Calculated properties

the yttrium molybdenum nitride YMoN2 (space group R-3m) was studied in PET-OMAD-S (machine-learned potential), where its bulk modulus equals 233 GPa.
Experimentally, C (diamond, Fd-3m) has a bulk modulus of 442 GPa. ST12 C was studied in SevenNet-0 (machine-learned potential), where its bulk modulus equals 529 GPa.
MoPt2-type VNi2 (+3% shear strain between [010] and [100]) was studied in DFT-r2SCAN, where its mean distance to the nearest neighbour equals 2.470 Å, its shortest distance from V to its first shell of neighbours equals 2.481 Å and its longest distance from V to its first shell of neighbours equals 2.534 Å.
Ir7In intermetallic (space group Fm-3m) was studied in DFT-r2SCAN, where its density equals 20.44 g/cm³, its mean distance to the nearest neighbour equals 2.758 Å, its lattice constant a equals 7.800 Å and its mean distance from the Ir site to its 12 nearest neighbours equals 2.758 Å.
Mg14Si5O24 (space group Pbam) (-1% biaxial strain in the (001) plane) was studied in mBJ, where its calculated smallest direct gap equals 7.243 eV.
Within SG4, the silver zinc niobium oxide AgZnNbO4 (space group I-4) (+1.5% biaxial strain in the (001) plane, other dimensions held) is found to have an energy relative to the unstrained cell of 1.833 meV/atom and a mean in-plane stress, positive in tension of 1.508 GPa.
Within LDA+U, Ca2CdZnO2S2 (space group P3m1) is found to have a calculated smallest direct gap of 1.987 eV.
Within DFT-HSE06, the calcium lead oxide Ca2Pb3O8 (space group C2/m) is found to have a calculated smallest direct gap of 2.729 eV.
Within DFT-PBEsol, K2MnS2 (space group Ibam) (+1.5% uniaxial strain along [100]) is found to have a magnetic moment of 1.0 μB/atom.
Within DFT-r2SCAN, TaMoFe4 intermetallic (space group P-3m1) is found to have a density of states within about 0.4 eV of the Fermi level of 0.988 states/eV per atom, a spin polarisation near the Fermi level of -2.03 % and a largest spin moment on one atom of 2.340 μB.
Within r2SCAN+rVV10, Ni4AgPdSn8 intermetallic (space group C2/m) (-3% biaxial strain in the (001) plane) is found to have a volume of 19 Å³/atom.
Li2HgSnS2Te2 (space group C2) was studied in PBEsol+D3 (remark: doubtful: it includes the strain energy of another functional's geometry), where its energy relative to the Fmm2 order equals -8.431 meV/atom.
MoWC2 (space group P-6m2) was studied in DFT-r2SCAN, where its elastic Debye temperature equals 720.1 K.
Within DFT-PBEsol, the titanium silicide Ti3Si (space group Pm-3n) (on the lattice of V3Si) (remark: doubtful) is found to have an elastic Debye temperature of 589.7 K.
Within DFT-r2SCAN, the silver gold cadmium oxide Ag3AuCd2O8 (space group P-1) (-1.2% biaxial strain in the (010) plane) is found to have a volume of 12 Å³/atom.
Fe2PtAl3 intermetallic (space group P4/mmm) (+2% uniaxial strain along [100]) was studied in DFT-PBEsol, where its calculated band gap equals 0.0 eV.